First-principles data

| crystal | case | method | remark | result |
|---|---|---|---|---|
| the reaction NbBr5* → NbBr4* + Br* on Si-terminated NbSi2(10-12) precovered with 6.5 Br per nm² | 1.53 nm² cell | harmonic transition-state theory on RPBE//rev-vdW-DF2 | the surface itself rearranges; the barrier may be far too high, as the top wasn't joined to the reactant; no saddle, as the path falls straight to the products; may be too fast, as any rise to the separated fragments isn't counted; the reactant is unbound in this method, so this means little | log10(k$_1$/s⁻¹), forward step, T = 200 °C 5.2; log10(k$_1$/s⁻¹), forward step, T = 300 °C 6.5; log10(k$_1$/s⁻¹), forward step, T = 400 °C 7.4 |
| splitting of chemisorbed CH$_3$C(CH$_3$)NH into adsorbed CH$_3$C(CH$_3$)N and a hydrogen adatom on Al-terminated Ni$_2$Al$_3$(10$\bar{1}$1) | - | harmonic transition-state theory on rev-vdW-DF2 | this method missed its lab check on barriers; the surface itself rearranges | log10(k$_1$/s⁻¹), forward step, T = 200 °C -1.1; log10(k$_1$/s⁻¹), forward step, T = 300 °C 1.5; log10(k$_1$/s⁻¹), forward step, T = 400 °C 3.3; log10 k$_b$ (s⁻¹ per site, unit coverages) at 300 °C -1.1; log10 of the reaction probability per incident gas molecule at 300 °C 0.0 |